Calculated properties

Crystal, Symmetry, Functional, Result
hexagonal ZnHf4N3, P63/mmc, DFT (r2SCAN), interband ε2 (3 eV) 7.2; interband ε2 (5 eV) 4.2
orthorhombic MgGaSi, Pnma, DFT (r2SCAN), interband ε2 (0.5 eV) 74; interband ε2 (0.75 eV) 48; interband ε2 (1 eV) 47; interband ε2 (1.25 eV) 39; interband ε2 (1.5 eV) 37; interband ε2 (2 eV) 26
Rh2ZrAl, I4/mmm, DFT (r2SCAN), interband ε2 (3 eV) 15; interband ε2 (5 eV) 13
WNiPt3, C2/c, DFT (r2SCAN), interband ε2 (0.5 eV) 84; interband ε2 (0.75 eV) 57; interband ε2 (1 eV) 43; interband ε2 (1.25 eV) 43; interband ε2 (1.5 eV) 43; interband ε2 (2 eV) 37
La2Ir4AuGe3, P-4m2, DFT (r2SCAN), interband ε2 (0.5 eV) 56; interband ε2 (0.75 eV) 32; interband ε2 (1 eV) 26; interband ε2 (1.25 eV) 34; interband ε2 (1.5 eV) 27; interband ε2 (2 eV) 18
tetragonal Ag6ZnIn2, P42/mnm, DFT (r2SCAN), interband ε2 (0.5 eV) 64; interband ε2 (0.75 eV) 25; interband ε2 (1 eV) 14; interband ε2 (1.25 eV) 15; interband ε2 (1.5 eV) 16; interband ε2 (2 eV) 9.9
HfZr3Zn4, P4/mmm, DFT (r2SCAN), interband ε2 (0.5 eV) 52; interband ε2 (0.75 eV) 40; interband ε2 (1 eV) 30; interband ε2 (1.25 eV) 24; interband ε2 (1.5 eV) 24; interband ε2 (2 eV) 28
Sr2Ir3AgGa4, P-4m2, DFT (r2SCAN), interband ε2 (0.5 eV) 78; interband ε2 (0.75 eV) 55; interband ε2 (1 eV) 45; interband ε2 (1.25 eV) 27; interband ε2 (1.5 eV) 24; interband ε2 (2 eV) 17
orthorhombic Sc2PtSe, Cmcm, DFT (r2SCAN), interband ε2 (3 eV) 9.1; interband ε2 (5 eV) 8.9
tetragonal Fe4Pt5Al, P4/mmm, DFT (r2SCAN), interband ε2 (3 eV) 16; interband ε2 (5 eV) 7.2
orthorhombic Pt2SnBi, Pmmn, DFT (r2SCAN), interband ε2 (0.5 eV) 67; interband ε2 (0.75 eV) 58; interband ε2 (1 eV) 46; interband ε2 (1.25 eV) 48; interband ε2 (1.5 eV) 36; interband ε2 (2 eV) 20
rhombohedral NiCu6Zn12, R-3, DFT (r2SCAN), interband ε2 (0.5 eV) 84; interband ε2 (0.75 eV) 48; interband ε2 (1 eV) 36; interband ε2 (1.25 eV) 32; interband ε2 (1.5 eV) 29; interband ε2 (2 eV) 30